Task: estimate the r2SCAN meta-GGA result for Ca2HfNb4O9 (space group P4/mmm, No. 123).
Answer: ΔEf -2.9 eV per atom

Task: estimate the r2SCAN meta-GGA result for Sc3Ge (space group Pbcm).
Answer: cell volume per atom 22 Å3/atom